[PBEsol on r2SCAN+rVV10 geometries] free-standing (100) slab of nonpolar orthorhombic (Pbcn) ZrO2 with 2 cation layers, indexed on a 5.0 × 5.6 × 5.2 Å cell, bare (remark: not checked against measurements): energy of the crystal that it was cut from relative to the bulk monoclinic (P21/c) phase = 159.5 meV per cation